First-principles data

monoclinic HfO2 in P21/c, F on O's site next to N on O's site, charge -1, spin 1/2, on the O site with 4 Hf at a mean 2.20 Å and the O site with 3 Hf at a mean 2.08 Å, about C1 symmetry, nucleus: Hf with 7 O at 2.04 to 2.24 Å, 3.53 Å from the atom with the most spin | PBEsol on HSE06 geometries (remark: hardly checked against measurements for such a metal; the orbital term is left out, and may be large; the isotropic part lacks core polarization) | A_iso(¹⁷⁷Hf) 10.2 MHz | ¹⁷⁷Hf anisotropic hyperfine parameter b (A∥ = a + 2b) -0.41 MHz